First-principles data

Task: estimate the transition-state theory on HSE06-D3(BJ)//r2SCAN+rVV10 result for the reaction O-H* + Si(NCO)4 → O-Si(NCO)3* + HNCO at a full inhibitor layer of (dimethylamino)trimethylsilane (bound by SiMe3(NMe2) + H* → SiC3H9* + C2H7N; 2.8 per nm²), less one molecule per cell, on amorphous SiO2 with 4.1 OH per nm² (1.45 nm² cell, gas at 10 Pa) (remark: not checked against measurements; one patch of a glass that a learned potential made; the slab has a lower form; with estimated vibrations).
Answer: Arrhenius activation energy of the reaction from the adsorbed state (250 °C) 1.55 eV, log10 of the rate constant of the reaction from the adsorbed state in s⁻¹ (250 °C) -3.8, log10 of the reverse rate constant in s⁻¹ (250 °C) -1.8 and log10 of the reaction probability per collision (250 °C) -13.8

Task: estimate the r2SCAN+rVV10 result for the reaction Hf(OtBu)4 → Hf(OtBu)3* + OtBu* (Hf(OtBu)4 = tetrakis(tert-butoxo)hafnium) on bare amorphous HfO2 (1.19 nm² cell) (remark: one patch of a glass that a learned potential made).
Answer: length of the new Hf-O bond in the product (shorter of two) 1.94 Å and length of the new Hf-O bond in the product (longer of two) 2.00 Å

Task: estimate the transition-state theory on r2SCAN+rVV10 result for the reaction C4H7O2* + H2O → nPrCOOH + OH* at a full inhibitor layer of butanoic acid (bound by nPrCOOH → C4H7O2* + ½ H2; 6.1 per nm²) on bare Cu(111) (1.48 nm² cell, gas at 10 Pa) (remark: this method missed its lab check on layers' densities and losses; a higher saddle may lie on the way; a lower path may exist; includes a rearrangement of the surface; may be too slow, as its settled product isn't used).
Answer: Arrhenius activation energy of the reaction from the adsorbed state (250 °C) 1.16 eV, log10 of the prefactor of the reaction from the adsorbed state in s⁻¹ (250 °C) 13.5 and log10 of the rate constant of the reaction from the adsorbed state in s⁻¹ (250 °C) 2.4

Task: estimate the rev-vdW-DF2//r2SCAN+rVV10 result for bis(diethylamino)silane adsorbed on a full inhibitor layer of butanethiol (bound by BuSH → C4H9S* + ½ H2; 5.7 per nm²) on bare ruthenium(0001) (1.57 nm² periodic slab model) (remark: not checked against measurements).
Answer: molecular adsorption energy (negative if bound) -0.53 eV

Q: What does transition-state theory on r2SCAN+rVV10 give for the reaction [C6H6N]* + HfCl4 → Cl* + [C6H6N]HfCl3* at a full inhibitor layer of aniline (bound by aniline → C6H6N* + ½ H2; 3.5 per nm²), less one molecule per cell, on W(110) surface covered by half a monolayer of oxygen on triply coordinated sites in a (2×1) pattern (1.70 nm² supercell, gas pressure 10 Pa) (remark: not checked against measurements; from a constrained structure, not a true saddle; with estimated vibrations)?
A: The Arrhenius activation energy of the reaction from the adsorbed state (250 °C) is 0.25 eV, the log10 of the prefactor of the reaction from the adsorbed state in s⁻¹ (250 °C) is 13.1, the log10 of the rate constant of the reaction from the adsorbed state in s⁻¹ (250 °C) is 10.7 and the log10 of the forward rate per site in s⁻¹, ignoring the reverse reaction (250 °C) is 4.1.

Q: What does transition-state theory on optB88-vdW//r2SCAN+rVV10 give for the reaction RuCpEt(CO)2 → Ru(C5H5)Et(CO)* + CO* (RuCpEt(CO)2 = dicarbonyl(cyclopentadienyl)(ethyl)ruthenium) at a full inhibitor layer of bis(dimethylamino)dimethylsilane (bound by SiMe2(NMe2)2 → SiC4H12N* + C2H6N*; 1.1 per nm²) on clean TiN (100) facet (1.78 nm² supercell, gas pressure 10 Pa) (remark: not checked against measurements; from a constrained structure, not a true saddle; its electronic state is in doubt; with estimated vibrations)?
A: The log10 of the rate constant of the reaction from the adsorbed state in s⁻¹ (250 °C) is -0.5.

Q: What does transition-state theory on r2SCAN+rVV10 give for the reaction MoO2Cl2 → MoO2Cl* + Cl* at a full inhibitor layer of 3-hexyne (bound by hexyne + H* → C6H11*; 2.8 per nm²), less one molecule per cell, on wz-CoO(0001) with 5.7 bridging OH nm⁻², as a model of the native oxide on cobalt (1.40 nm² supercell, gas pressure 10 Pa) (remark: not checked against measurements; a lower path may exist; a surface atom is drawn up, over an unknown barrier; from a constrained structure, not a true saddle; the rate leaves out the wait in a deeper state, so may be far too fast; the reference layer relaxed to a lower form; the top may be a constrained point on the way into the layer; with estimated vibrations)?
A: The log10 of the prefactor of the reaction from the adsorbed state in s⁻¹ (400 °C) is 13.6 and the log10 of the rate constant of the reaction from the adsorbed state in s⁻¹ (400 °C) is -2.5.

Q: What does ωB97M-V//r2SCAN+rVV10 give for the reaction O-H* + MoO2Cl2 → O-MoO2Cl* + HCl at a full inhibitor layer of pinacolborane (bound by HBpin + H* → BC6H12O2* + H2; 2.7 per nm²), less one molecule per cell, on amorphous Al<sub>2</sub>O<sub>3</sub> film surface with an areal OH density of 7.2/nm² (1.11 nm² periodic slab model) (remark: not checked against measurements; one patch of a glass that a learned potential made; other bonds change too; the slab has a lower form)?
A: The reaction energy (from the separated reactants to the adsorbed products) is -1.55 eV and the reaction energy (from the separated reactants to the separated products) is -0.82 eV.

Task: estimate the transition-state theory on optB88-vdW//r2SCAN+rVV10 result for bis(ethylcyclopentadienyl)ruthenium adsorbed on a full inhibitor layer of butanethiol (bound by BuSH + OH* → C4H9S* + H2O; 3.8 per nm²), less one molecule per cell, on OH-terminated disordered RuO<sub>2</sub> layer on Ru(0001) at 3.8 OH/nm², modelling native ruthenium oxide (1.57 nm² periodic slab model) (remark: not checked against measurements; its electronic state is in doubt; one patch of a glass that a learned potential made; the reference layer relaxed to a lower form; with estimated vibrations).
Answer: Arrhenius activation energy of molecular desorption (250 °C) 1.04 eV, log10 of the rate constant of molecular desorption in s⁻¹ (150 °C) 5.9, log10 of the rate constant of molecular desorption in s⁻¹ (250 °C) 8.2 and log10 of the rate constant of molecular desorption in s⁻¹ (350 °C) 9.8

Task: estimate the transition-state theory on ωB97M-V//r2SCAN+rVV10 result for the reaction O-H* + HfCl4 → O-HfCl3* + HCl at a full inhibitor layer of trimethoxy(propyl)silane (bound by Si(nPr)(OMe)3 + H* → SiC5H13O2* + CH4O; 2.0 per nm²), less one molecule per cell, on amorphous WO<sub>3</sub> surface bearing 4.1 OH groups per square nanometer, a model of the native oxide on W metal (1.46 nm² supercell, gas pressure 10 Pa) (remark: not checked against measurements; an unconfirmed saddle; one patch of a glass that a learned potential made; other bonds change too; with estimated vibrations).
Answer: log10 of the reverse rate constant in s⁻¹ (250 °C) 7.6

Q: What does transition-state theory on r2SCAN+rVV10 give for the reaction O-H* + HfCp(NMe2)3 → O-Hf(NMe2)3* + CpH (HfCp(NMe2)3 = (cyclopentadienyl)tris(dimethylamido)hafnium) on (0001)-oriented hexagonal La<sub>2</sub>O<sub>3</sub> with a hydroxyl-terminated surface carrying 10.0 OH sites per nm² (1.20 nm² supercell, gas pressure 10 Pa) (remark: this method missed its lab check on sticking probabilities; a lower path may exist; includes a rearrangement of the surface; other bonds change too; the slab has a lower form; the surface has many forms, and lower ones may exist; with estimated vibrations)?
A: The log10 of the prefactor of the reaction from the adsorbed state in s⁻¹ (250 °C) is 13.5 and the log10 of the rate constant of the reaction from the adsorbed state in s⁻¹ (250 °C) is 6.6.

Task: estimate the r2SCAN+rVV10 result for the reaction Ru(dmpd)* + H2 → RuH* + Hdmpd on hydroxylated monoclinic ZrO2(-111), with 4.5 bridging OH per nm², carrying the product of O-H* + Ru(dmpd)2 → O-Ru(dmpd)* + Hdmpd (1.33 nm² periodic slab model) (remark: not checked against measurements; the precursor's own reaction is doubtful).
Answer: transition-state energy (relative to the separated reactants) 0.44 eV, reaction energy (from the separated reactants to the adsorbed products) 0.09 eV and reaction energy (from the separated reactants to the separated products, with the surface annealed) 3.01 eV

Q: What does rev-vdW-DF2//r2SCAN+rVV10 give for the reaction CoCp2 → C10H9Co* + H* (by C-H scission; CoCp2 = bis(cyclopentadienyl)cobalt) at a full inhibitor layer of butanethiol (bound by BuSH → C4H9S* + ½ H2; 6.1 per nm²), less one molecule per cell, on bare Co(0001) (1.47 nm² cell) (remark: not checked against measurements; a higher saddle may lie on the way; an unconfirmed saddle)?
A: The transition-state energy (relative to the separated reactants) is 0.88 eV and the shift of the transition-state energy by the inhibitor (inhibited less uninhibited surface, each at its best site) is 1.93 eV.

Q: What does transition-state theory on rev-vdW-DF2//r2SCAN+rVV10 give for the reaction O-H* + Ru(EtCp)2 → O-Ru(EtCp)* + EtCpH (Ru(EtCp)2 = bis(ethylcyclopentadienyl)ruthenium) at a full inhibitor layer of (dimethylamino)trimethylsilane (bound by SiMe3(NMe2) + H* → SiC3H9* + C2H7N; 3.3 per nm²), less one molecule per cell, on Si<sub>0.5</sub>Ge<sub>0.5</sub>(100) terminated with OH on the Si atom and H on the Ge atom of every dimer, on alternate sides of the row (1.22 nm² supercell, gas pressure 10 Pa) (remark: not checked against measurements; one random arrangement of the alloy; with estimated vibrations)?
A: The log10 of the net rate per site in s⁻¹, ignoring competing reactions (150 °C) is -19.2, the log10 of the net rate per site in s⁻¹, ignoring competing reactions (250 °C) is -15.9 and the log10 of the net rate per site in s⁻¹, ignoring competing reactions (350 °C) is -13.7.